Calculated properties

thermal ALD of TiSi2 on Si/Ti-terminated C54-TiSi2(131) (axes a < b < c) from Ti(CH3CH(CH3)O)4, then Si2H6 (doses: 10 Pa for 2 s then 100 Pa for 10 s, with 5 s purges) was studied in a mean-field microkinetic model on r2SCAN+rVV10//rev-vdW-DF2 (worse than guessing on published processes) (remark: this model missed its lab check; growth from the precursor alone may be false; the model has no sink for the precursor's carbon, so any that stays limits growth; saturation is unsure, as dense layers rebuild the surface; no growth of TiSi2, with solid SiC favoured; that may be false, as this functional puts deposition too far uphill; not yet steady), where its net growth per cycle of silicon at a deposition temperature of 300 °C equals 0.00 atoms/nm² and its net growth per cycle of titanium at a deposition temperature of 300 °C equals 0.00 atoms/nm².